Computed values

compound & system & theory & remark & result \\
\hline
the reaction SiH3Br* → SiH3* + Br* on Si-terminated C54-TiSi2(111) precovered with 17.6 Si per nm² & 1.36 nm² cell & harmonic transition-state theory on rev-vdW-DF2 & this method missed its lab check on clean surfaces' barriers; the layer has a lower arrangement that the search missed; the surface itself rearranges; counts from the reactant's rearranged layer; the search may have missed a lower arrangement of the layer & log10 of the reactive sticking probability at 300 °C -2.6 \\
reaction Ru(PhEt)(chd)* → Ru(cyclo[C(CHCH3)CHCHCHCHCH])(chd)* + H* on Ru(0001) precovered with 0.6 PhEt per nm² & 1.59 nm² cell, PhEt: ethylbenzene, chd: 1,3-cyclohexadiene & harmonic transition-state theory on r2SCAN+rVV10//rev-vdW-DF2 & the same calculation in rev-vdW-DF2 missed its lab check on clean surfaces' barriers; any barrier to entering the layer is left out; may be too fast, as any rise to the separated fragments isn't counted & log10 of the reactive uptake coefficient at 300 °C, excluding site blocking by the layer 0.0 \\
reaction Mo(CH2CHCH2)Cp(CO)2* → Mo(CH2CHCH)Cp(CO)2* + H* on Mo(110) precovered with 11.4 H per nm² & in-plane cell area 1.75 nm² & harmonic transition-state theory on RPBE//rev-vdW-DF2 & may be too fast, as any rise to the separated fragments isn't counted & log10 of the reactive uptake coefficient at 300 °C, excluding site blocking by the layer -6.8 \\
elementary step O2* → 2O* on Rh(111) in the presence of 1.9 acac* per nm² & 1.57 nm² cell, acac: acetylacetonate & harmonic transition-state theory on r2SCAN+rVV10//rev-vdW-DF2 & the same calculation in rev-vdW-DF2 missed its lab check on clean surfaces' barriers; any barrier to entering the layer is left out; the slab's lower magnetic state isn't used & log10 of the reactive uptake coefficient at 300 °C, excluding site blocking by the layer 0.0 \\
reaction Al(acac)Cl2* → Al(acac)Cl* + Cl* on Al-terminated θ-CuAl2(001) & acac: acetylacetonate & harmonic transition-state theory on rev-vdW-DF2 & this method missed its lab check on barriers & log10 of the reactive sticking probability at 300 °C 0.0 \\
the reaction AlH(CH3)2* → Al(CH3)2* + H* on Al/Sc-terminated Al3Sc(111) precovered with 16.4 Al per nm² & 1.16 nm² cell & harmonic transition-state theory on r2SCAN+rVV10//rev-vdW-DF2 & the same calculation in rev-vdW-DF2 missed its lab check on clean surfaces' barriers; the barrier may be too high, as the path starts above the reactants' lowest state; counts from the reactant's rearranged layer & log10 of the reactive sticking probability at 300 °C 0.0 \\
reaction Ir(MeCp)(cod)* → Ir(cyclo[CCH2CH2CHCHCH2CH2CH])(MeCp)* + H* on Ir(111) precovered with 5.6 NH per nm² & 1.61 nm² cell, cod: 1,5-cyclooctadiene & harmonic transition-state theory on optB88-vdW//rev-vdW-DF2 & the same calculation in rev-vdW-DF2 missed its lab check on clean surfaces' barriers; the layer has a lower arrangement that the search missed; the search may have missed a lower arrangement of the layer; any barrier to entering the layer is left out; may be too fast, as any rise to the separated fragments isn't counted & log10 of the reactive uptake coefficient at 300 °C, excluding site blocking by the layer -3.5 \\